First-principles data

When Nb<sub>2</sub>Mg<sub>3</sub>O<sub>8</sub> in C2/m (-1.5% uniaxial deformation along [001]) is calculated with HSE06, the distance from Nb to its farthest first-shell neighbor is 1.910 Å and the average transverse strain is 0.365 %.
When Zn<sub>2</sub>MgSe<sub>3</sub> in P3m1 is calculated with PBEsol, the hole effective mass (harmonic mean over directions) is 0.282 m_e, the Voigt–Reuss–Hill shear modulus is 22.07 GPa, the E<sub>VRH</sub> is 58.86 GPa, the single-crystal elastic constant C11 is 95.06 GPa and the single-crystal elastic constant C12 is 42.99 GPa.